DFT results

Ti-doped m-Hf0.5Zr0.5O2 (P21/c), 6.25 cat% Ti, in-plane lattice fixed to the polar phase's (001) plane at -3% biaxial strain, most stable orientation of this phase, one Hf15Zr15Ti2O64 special quasirandom structure | HSE06 on r²SCAN+rVV10 geometries (remark: not checked against measurements) | HOMO energy relative to the polar Pca2_1 film, anion-aligned -0.11 eV | CBM relative to the polar Pca21 film's CBM, anion-aligned -0.02 eV